According to ωB97M-V/SMD//B3LYP-D4, ethylenediamine-promoted Si–O bond hydrolysis of the SiO2 cluster model SiF3-OSi(OH)3 in water (3 further explicit waters, etchant at 1 mol/L, associative path) (remark: this method missed its lab check) has a ΔE_elec of the adduct intermediate Int3 vs. separated reactants of -159.6 kJ/mol, an electronic energy of the fourth transition state relative to the separated reactants (Si-O breaks and H transfer) of -108.1 kJ/mol and a ΔEel(separated reactants → product complex) of -135.8 kJ/mol.

At the ωB97M-V/SMD//B3LYP-D4 level, the aqueous reaction Si(NH2)2F-NHSiH3 + HF + HCl (Si–N cleavage, silicon nitride cluster model) (3 further explicit waters, etchant at 1 mol/L, its parts already together, associative path) (remark: this method missed its lab check) shows a ΔE_elec of the adduct intermediate Int3 vs. separated reactants of -171.3 kJ/mol, an electronic energy of the fourth transition state relative to the separated reactants (2 H transfers) of -140.0 kJ/mol, a relative electronic energy of intermediate 4 (adduct, separated reactants = 0) of -246.7 kJ/mol, a ΔEel(TS5, Si–N cleavage) vs. separated reactants of -203.0 kJ/mol and a ΔEel(separated reactants → product complex) of -212.9 kJ/mol.